formula & case & method & remark & summed spin population Σρ(As) [electrons] & summed spin population Σρ(Ga) [electrons] & summed spin population Σρ(Si) [electrons] \\
\hline
GaAs & complex formed by a Si substitutional on As and a Si substitutional on As ($\mathrm{Si_{As}}$–$\mathrm{Si_{As}}$), q = -1, S = 1/2, approximately C_2v symmetry & PBEsol on HSE06 geometries & probably depends on the cell's size & 0.57 & 0.24 & 0.19 \\